Computed values

Within r2SCAN+rVV10, polar o-Hf<sub>0.5</sub>Zr<sub>0.5</sub>O<sub>2</sub> co-doped on the cation sublattice with Y (12.5%) and Mo (6.25%) (0 GPa, one Hf<sub>13</sub>Zr<sub>13</sub>Y<sub>4</sub>Mo<sub>2</sub>O<sub>64</sub> quasirandom supercell, spatially uniform +P to −P switching, cross-plane oxygen motion through Pbcm) is found to have a volume per cation site at the transition state of 33.30 Å3 and a theoretical bandgap energy (at the transition state) of 1.48 eV.